Calculated properties

Within r2SCAN, O bound to the C vacancy in ditungsten carbide [P$\bar{3}$1m, trigonal] (the lowest of the inequivalent C sites, O next to 4 W and 2 C, including the vacancy's formation, O taken from O2 gas, removed C referred to the pure element) (remark: not checked against measurements) is found to have a solution energy (without zero-point energy) of -1.11 eV and a solution energy (with zero-point energy) of -1.04 eV.
Within r²SCAN with HSE06 band edges, phosphorus at the oxygen position in beta-gallium oxide [C2/m, monoclinic] (on the 4i site with 3 Ga neighbours at a mean 1.87 Å, in the growth that favours it most, with chemical potentials relative to the elements of -0.64 eV for P and -3.21 eV for O) (remark: not checked against measurements) is found to have a formation energy with Fermi level at valence band top (charge +1) of 0.35 eV.
O interstitial in amorphous In-Ga-Zn-O (In:Ga:Zn = 1:1:2) (at a site where it rests at charge 0 as a peroxide ion, with O bonded to Ga at 1.93 Å, Zn at 2.04 Å, and O bonded to Ga at 1.89 Å, Zn at 1.97 Å, Fermi level at the conduction band minimum, against ½O2) was studied in HISS (remark: a learned potential made the glass; not checked against measurements, and a related check on crystals missed; one site in one model; includes a lasting rearrangement of the glass), where its formation energy (charge 0) equals 1.00 eV.
Interstitial phosphorus in ordered AlSb$_{0.5}$As$_{0.5}$ [P$\bar{4}$m2, tetragonal] (an ordered alloy, in the growth that favours it most, with chemical potentials relative to the elements of -0.98 eV for P) was studied in r²SCAN+rVV10 with HSE06 band edges (remark: a lower state may be missing; an unsure finite-size correction; not checked against measurements), where its formation energy with Fermi level at valence band top (charge +3) equals 2.84 eV.
Within DD-r²SCAN, a hafnium–nitrogen defect pair (Hf$_{\mathrm{Al}}$–N$_{\mathrm{O}}$) in alpha-alumina (in its lowest form at each charge) (remark: not checked against measurements) is found to have a relaxation volume (charge -1, Fermi level at the valence band top) of 14.5 Å³ and a relaxation volume (charge -1, Fermi level at the conduction band bottom) of 6.4 Å³.
Within r2SCAN, an O-vacancy center plus extra F in the near-interface region of the HfO$_{2}$/Si(001) structure (6.5 Å into the amorphous HfO2 from interface 1, the upper (001) face of Si against HfO2) (remark: one site in one model; not checked against measurements) is found to have a binding energy (positive if bound) relative to interstitial F 6.0 Å into the amorphous HfO2 (Fermi level at the CBM of Si) of 2.10 eV.
Within collision-limit rate theory on CCSD(T)//ωB97X-D3(BJ), the gas-phase protolysis InCl3 + H2O2 → In(OOH)Cl2 + HCl (remark: the same calculation in ωB97M-V missed its lab check on rates; no saddle was found, and the real rate may be far lower) is found to have a log10 of an upper bound on the rate constant in cm³ molecule⁻¹ s⁻¹ (100 °C, high-pressure limit) of -19.5, a log10 of an upper bound on the rate constant in cm³ molecule⁻¹ s⁻¹ (200 °C, high-pressure limit) of -17.4, a log10 of an upper bound on the rate constant in cm³ molecule⁻¹ s⁻¹ (300 °C, high-pressure limit) of -15.9 and a log10 of an upper bound on the rate constant in cm³ molecule⁻¹ s⁻¹ (400 °C, high-pressure limit) of -14.9.
diffusion of the pair of substitutional Si and a vacancy on Al sites along the Σ5 (310)[001] symmetric tilt grain boundary in θ-CuAl2 was studied in r2SCAN (remark: not checked against measurements), where its migration barrier (along [001]) equals 1.29 eV, its migration barrier (along [1-30]) equals 1.68 eV, its migration barrier in the easiest direction minus the bulk's equals 0.53 eV and its migration barrier in the easiest direction minus the bulk's, plus the segregation energy equals -0.48 eV.
The reaction SiH3* + H* → SiH4(g) (recombinative desorption) at an adatom and the nearest rest atom (N-SiH3 and Al-H) on (0001)-oriented AlN with a surface that is 2×2 reconstructed with N adatoms and otherwise covered by adsorbed hydrogen (1.00 nm² cell) was studied in transition-state theory on r²SCAN+rVV10 (remark: this method missed its lab check on barriers; the products lie above the transition state), where its log10 of the rate constant of crossing the barrier in s⁻¹ (1100 °C) equals 1.8, its log10 of the rate constant of crossing the barrier in s⁻¹ (1350 °C) equals 3.4 and its log10 of the rate constant of crossing the barrier in s⁻¹ (1600 °C) equals 4.6.
Within HSE06 on r²SCAN geometries, an O atom (bonded to 2 Ga and 1 Zn at 1.86 to 1.97 Å) in amorphous Ga-Zn oxide (Ga:Zn = 2:1) (defect-free, quenched sample 3) (remark: such values missed their lab check; a learned potential made the glass) is found to have a quadrupole coupling C_Q of ¹⁷O of -4.87 MHz.
Within rev-vdW-DF2, Ti substituting for one N atom in the outermost layer of the TiN(100) surface (Ti relaxes off the site) (remark: this method missed its lab check on pure metals; magnetic, but relaxed without spin; metastable, as the impurity lies lower away from the site; reference state: run without spin, though it may be magnetic) is found to have a segregation energy (from the like site 4.3 Å deep, negative if this site is favored) of -4.02 eV.
A random distribution of Cl on the Co sublattice of cobalt disilicide [Fm$\bar{3}$m, cubic] (5.8 per 100 lattice sites, or 17% of the Co sites) was studied in PBEsol (remark: many defects may have changed form on relaxing; not fully relaxed), where its typical distance from Cl to the nearest Cl equals 4.00 Å, its typical distance from Cl to the nearest Co equals 3.25 Å, its typical distance from Cl to the nearest Si equals 2.21 Å, its typical distance from Co to the nearest Co equals 3.74 Å, its typical distance from Co to the nearest Si equals 2.23 Å and its typical distance from Si to the nearest Si equals 2.50 Å.
An oxygen–silicon defect pair (O$_{\mathrm{P}}$–Si$_{\mathrm{In}}$) in indium phosphide (charge 0, Cs symmetry, local vibrational mode: the 2nd highest of 8, an asymmetric P-Si-P stretch) was studied in r2SCAN, where its isotope shift of the harmonic wavenumber (³⁰Si in place of ²⁸Si at the defect's Si) equals -9.2 cm-1.
A lanthanum–vacancy defect pair (La$_{\mathrm{Zr}}$–Vac$_{\mathrm{O}}$) in ordered Hf$_{0.5}$Zr$_{0.5}$O$_{2}$ [Pc, monoclinic] (on the O site with 1 Hf + 2 Zr neighbours at a mean 2.11 Å, net spin 0 μB at charge +1 and 1 μB at charge 0) was studied in DD-r²SCAN (remark: the host also self-traps holes; such barriers missed their lab check, and real ones can be far lower), where its Marcus capture barrier (hole capture at charge 0) equals 2.12 eV.
the reaction Ti(C6H6)2* → Ti(cyclo[CCHCHCHCHCH])(C6H6)* + H* on Si-terminated C54-TiSi2(111) precovered with 5.5 I per nm² (1.82 nm² cell) was studied in harmonic transition-state theory on rev-vdW-DF2 (remark: this method missed its lab check on clean surfaces' barriers; the barrier may be too low, as DFT didn't follow the whole path; any barrier to entering the layer is left out; may be too fast, as any rise to the separated fragments isn't counted), where its log10 of the reaction probability per collision from the gas (300 °C, if the layer doesn't block it) equals -3.0.
Within transition-state theory on RPBE with r²SCAN+rVV10's prefactor, a single Mn atom adsorbed on clean WC(0001) with W as the outermost layer (remark: the same calculation in r2SCAN+rVV10 missed its lab check on barriers; functionals disagree on its spin) is found to have a rate per path of hopping in the easiest direction (25 °C) of 1.8e+10 s⁻¹ and a rate per path of hopping in the easiest direction (100 °C) of 4.3e+10 s⁻¹.
the aqueous conversion of [In(C2H3N3)2(OH)(H2O)3]²⁺ (octahedral, singlet, ligand bound by 2 ring N, protonated at ring N ×2) to [In(C2H2N3)(C2H3N3)(H2O)4]²⁺ (octahedral, singlet, ligand bound by 2 ring N, protonated at ring N) (balanced by liquid water; ligand, in any protonation state: 1,2,4-triazole) was studied in LC-ωPBE-D3(BJ)/SMD//B3LYP-D4 with no outer waters (remark: not checked against measurements), where its standard Gibbs energy change at 25 °C equals 9.4 kJ/mol.
Within optB88-vdW//rev-vdW-DF2, the reaction Rh(C2H4)2(Cp)* → Rh(C2H4)(Cp)* + C2H4* on Rh(211) precovered with 11.2 H per nm² (1.78 nm² cell) (remark: the same calculation in rev-vdW-DF2 missed its lab check on clean surfaces' barriers; further bonds break past the saddle) is found to have an energy of the transition state relative to the gas-phase reactant of -2.03 eV.
N on Si's site next to S on Si's site in diamond cubic Si [Fd-3m] (charge 0, spin 1/2, about C3v symmetry, nucleus: Si with 1 S at 2.31 Å and 3 Si at 2.33 to 2.35 Å, with the most spin, mean of 3 alike) was studied in DD-PBE0 on HSE06 geometries (remark: the cell is far too small for this state; sensitive to the k-mesh), where its net spin on the atom (in its Voronoi cell) equals 0.059 electrons.
Within ωB97X-D3(BJ), gaseous Zr(tBu)(OMe)3 (name: (tert-butyl)trimethoxozirconium) is found to have a Hirshfeld charge on the Zr atom of 0.78 e, a Hirshfeld charge on the tert-butyl ligand of -0.15 e and a Hirshfeld charge on each methoxo ligand of -0.21 e.
Within HSE06, an aluminum–oxygen defect pair (Al$_{\mathrm{Si}}$–O$_{\mathrm{C}}$) in 4H-silicon carbide (4H polytype, charge 0, spin 1/2, on the hexagonal site of C and the quasi-cubic site of Si, about C1 symmetry, nucleus: Si with 4 C at 1.87 to 1.89 Å, 2.9 Å from the atom with the most spin, the highest in isotropic coupling's size of 3 such) is found to have a net spin on the atom (in its Voronoi cell) of 0.029 electrons, a net s spin on the atom (in its PAW sphere) of 0.004 electrons, a net p spin on the atom (in its PAW sphere) of 0.004 electrons and a net d spin on the atom (in its PAW sphere) of 0.007 electrons.
An ordered monolayer of the amine C12H27N (R-NH2 → RNH2*, R = dodecyl) on bare θ-TaN(0001), ending in Ta (3.84 molecules per nm², 2 per cell) was studied in BEEF-vdW on rev-vdW-DF2 geometries (remark: this kind of calculation missed its lab check; such changes were mostly too negative), where its change in work function on coating equals -2.52 eV.
La on Hf's site next to Nb on Hf's site in monoclinic HfO2 [P21/c] (charge +2, spin 1, about C1 symmetry, nucleus: La with 7 O at 2.31 to 2.43 Å, part of the defect, 4.3 Å from the atom with the most spin) was studied in DD-PBE0 on HSE06 geometries (remark: the isotropic part lacks core polarization), where its isotropic ¹³⁹La hyperfine coupling a equals 66.8 MHz and its axial ¹³⁹La hyperfine coupling b (A∥ = a + 2b) equals 17.7 MHz.
Within HSE06-D3(BJ)//r²SCAN+rVV10, the reaction O-AlMeCl* + OH → O-AlMe(OH)* + Cl (ligand's substitution by a radical; following O-H* + AlMe2Cl → O-AlMeCl* + CH4; the grafted Al is bonded to one O and one OH of the surface) on hydroxylated α-cristobalite SiO$_{2}$(101) with 4.9 single silanols per nm² (1.63 nm² cell) (remark: not checked against measurements; no saddle was found) is found to have an overall barrier (largest rise from any state to a later one, desorption included) of 0.42 eV.